Calculations on an N atom (bonded to 2 C and Hf) of intact adsorbed HfCp(NMe2)3 on dried amorphous SiO2, with strained, exposed Si and 1.4 free OH per nm² (coverage 0.69 per nm²) with HSE06 ΔSCF on r²SCAN+rVV10 geometries (remark: not checked against measurements; one small patch, and a learned potential made the glass; the surface is metastable, as it has a lower form; partly dissociated, with a bond stretched by over 18%) yield a shift in N 1s core-electron binding energy (CEBE) from N coordinated to 2 C and one Hf in an isolated HfCp(NMe2)3 molecule of 1.63 eV.